DFT results

compound & system & method & remark & result \\
\hline
NMe3 adsorbed on Ir(111), with a quarter layer of O in fcc hollows (2×2) & molecular adsorption, coverage 0.98 nm⁻² & rev-vdW-DF2 & - & shortest bond from adsorbate N to surface Ir 2.33 Å \\
NH$_3$ on an initially clean (110) surface of IrO$_2$ & molecular adsorption, coverage 0.83 nm⁻² & r2SCAN+rVV10 & the thin slab distorts & shortest bond from adsorbate N to surface Ir 2.07 Å; shortest hydrogen bond (N-H···O, from the adsorbate's H to the acceptor) 2.10 Å; largest change in N-H bond length on adsorption 0.015 Å \\